Calculated properties

formula & symmetry & case & method & calculated VBM–CBM gap [eV] \\
\hline
NaMgAs & P4/nmm, tetragonal & -1.5% uniaxial strain along [001] & HSE06@PBE & 1.70 \\